According to r2SCAN+SOC, a neutral La vacancy (12-fold site) in La2Pd5Si2 in P4/mmm (36-atom cell, from the pure elements) (remark: doubtful: it includes the strain energy of another functional's geometry) has a defect formation energy of 4.03 eV.
At the r2SCAN+D3(BJ) level, a Cu_S× center in BaLaCuS₂Se in Cmcm, #63 (supercell size: 36 atoms, reference: pure elements) shows a defect formation energy of 5.63 eV.
According to BEEF-vdW, a neutral Mg vacancy (14-fold site) in Mg3Pd4Al in I4/mmm (32-atom cell, from the pure elements) (remark: doubtful: it includes the strain energy of another functional's geometry) has a defect formation energy of 1.69 eV.
According to HSE06 hybrid DFT, a neutral Se-on-Ag antisite in CsAgAu2Se2 in C2/m (36-atom cell, from the pure elements) (remark: doubtful: it includes the strain energy of another functional's geometry) has a defect formation energy of 1.79 eV.
At the PET-OMat-S (machine-learned potential) level, a Vac_Sc× center (site 2 of 2) in YSc₃Al₂N₆ in P2/m, #10 (supercell size: 24 atoms, reference: pure elements) shows a defect formation energy of 7.58 eV.
At the DFT (PBEsol) level, a Vac_Sn× center (site 1 of 5) in Au₆AgSn₅ in Pm, #6 (supercell size: 24 atoms, reference: pure elements) shows a defect formation energy of 1.30 eV.
At the DFT (PBEsol) level, a Krᵢ× center in Hf₄AuC₂S in P6̄m2, #187 (supercell size: 32 atoms, reference: pure elements) shows a defect formation energy of 6.29 eV.
According to DFT-LDA, a Vac_Ni× center (site 2 of 2) in Ni₆CuGe in P6̄m2, #187 (supercell size: 24 atoms, reference: pure elements) (remark: doubtful: it includes the strain energy of another functional's geometry) has a defect formation energy of 1.65 eV.
According to HSE06 hybrid DFT, a Bi_Nb× center in Bi₃NbO₇ in C222₁, #20 (supercell size: 44 atoms, reference: pure elements) (remark: doubtful: it includes the strain energy of another functional's geometry) has a defect formation energy of 7.40 eV.
At the OFR2 level, a neutral C vacancy (next to 3 V and 3 Zr) in ZrV3C4 in R-3m (32-atom cell, from the pure elements) (remark: doubtful: it includes the strain energy of another functional's geometry) shows a defect formation energy of 0.66 eV.
According to r2SCAN+rVV10, a Vac_O× center in lanthanum cobaltate in R3̄c, #167 (supercell size: 40 atoms, reference: pure elements) (remark: doubtful: it includes the strain energy of another functional's geometry) has a defect formation energy of 3.97 eV.
At the PET-OMat-S (machine-learned potential) level, a neutral As-on-S antisite (site 2 of 2) in Sc4SiAsS2 in P2/m (32-atom cell, from the pure elements) shows a defect formation energy of 1.17 eV.
According to r2SCAN+rVV10, a neutral Y-on-Sc antisite in YScB4 in P6/mmm (24-atom cell, from the pure elements) has a defect formation energy of 1.11 eV.
According to r2SCAN meta-GGA, a neutral As vacancy (site 1 of 2) in In8N3As5 in I-4m2 (32-atom cell, from the pure elements) has a defect formation energy of 1.50 eV.
According to r2SCAN meta-GGA, a neutral In vacancy (4-fold site) in MgIn5Se8 in I-4m2 (28-atom cell, from the pure elements) has a defect formation energy of 1.11 eV.
According to rSCAN, a neutral S vacancy (site 3 of 4) in NbW2MoS8 in Pmm2 (24-atom cell, from the pure elements) (remark: doubtful: it includes the strain energy of another functional's geometry) has a defect formation energy of 2.55 eV.